r2SCAN on HSE06 geometries predicts that Ta_Ga in cubic gallium(III) arsenide (charge +1, spin 1/2, about D2d symmetry, nucleus: As with 4 Ga at 2.45 to 2.46 Å, 4.73 Å from the atom with the most spin, mean of 4 alike) (remark: the isotropic part lacks core polarization; in a test radical the isotropic part was over 25% off the all-electron value) has an isotropic ⁷⁵As hyperfine coupling a of -0.78 MHz and an axial ⁷⁵As hyperfine coupling b (A∥ = a + 2b) of 1.68 MHz.